W3Sn (space group Pm-3n) / MS2 / density of states within about 0.2 eV of the Fermi level: 0.493 states/eV per atom
L12 PtPd3 / LDA / density of states within about 0.2 eV of the Fermi level: 1.869 states/eV per atom / mean Fermi velocity: 2.873 10⁵ m/s
ZrPd5 (space group Cmmm) / WC / density of states within about 0.2 eV of the Fermi level: 0.434 states/eV per atom
CuGeP2 (space group I-42d), +2% biaxial strain parallel to (001), zero out-of-plane strain / TASK / density of states within about 0.2 eV of the Fermi level: 0.497 states/eV per atom
Ca3GaO (space group Pm-3m), +1.6% biaxial strain parallel to (001), zero out-of-plane strain / r²SCAN+rVV10 / density of states within about 0.2 eV of the Fermi level: 0.646 states/eV per atom / energy relative to the unstrained cell: 3.827 meV/atom / mean in-plane stress, positive in tension: 1.913 GPa
LuZr3 (space group P-6m2) / mBEEF / density of states within about 0.2 eV of the Fermi level: 1.007 states/eV per atom / mean Fermi velocity: 2.523 10⁵ m/s
SrCu2Al3 (space group P6/mmm), on the lattice of SrAg2Al3 / MS2 / density of states within about 0.2 eV of the Fermi level: 0.338 states/eV per atom
ZrAuLi (space group I4mm), keeping the ZrAuCu lattice / MS-B86bl (remark: doubtful: the average over energy may be far from the value at the Fermi level itself, and can even change the other way) / density of states within about 0.2 eV of the Fermi level: 0.484 states/eV per atom